Simulation summary

Crystal  Symmetry  Functional  Result
HfPdZnIn  F4̄3m, No. 216  DFT (r2SCAN)  dip position in the reflection spectrum 400 nm; reflectivity at the dip wavelength 37 %
RbMnHP3O10  C2/c  r2SCAN+U  3p orbital population per P atom (occupied states) 1.1; normalized first moment of the occupied P 3p projected density of states about the VBM -6.33 eV; 2p orbital population per O atom (occupied states) 5.0; normalized first moment of the occupied O 2p projected density of states about the VBM -3.80 eV
ordered Hf₀.₈Ti₀.₂Ru  P4/mmm, No. 123  DFT (r2SCAN)  volume-normalised absorption cross-section of a small spherical particle in water over 400–700 nm 9.3 μm²/μm³; volume-normalised absorption cross-section of a small spherical particle in water over 700–1350 nm 4.2 μm²/μm³
KLiTlI₃  P2₁/m, No. 11  r2SCAN+rVV10  ΔEf -1.22 eV/atom
FeNi₉Ge₂  P4/mmm, No. 123  DFT (r2SCAN)  ΔEf -0.20 eV/atom
ZrV₂Ru₃  P4/mmm, No. 123  DFT (r2SCAN)  C11 396 GPa; C12 142 GPa; C13 153 GPa; C33 330 GPa; C44 64.0 GPa; C66 66.5 GPa
AgIn₆Sn  P1̄, No. 2  DFT (r2SCAN)  volume-normalised absorption cross-section of a small spherical particle in water over 400–700 nm 8.5 μm²/μm³; volume-normalised absorption cross-section of a small spherical particle in water over 700–1350 nm 1.7 μm²/μm³
Zr2PdAu3Al2  P3m1  DFT (r2SCAN)  palladium electric field gradient (Vzz) 2.92 ×10²¹ V/m²; Pd quadrupolar asymmetry parameter ηQ 0.00; Pd NQCC (absolute value) 46.6 MHz; highest Pd NQR frequency 14.0 MHz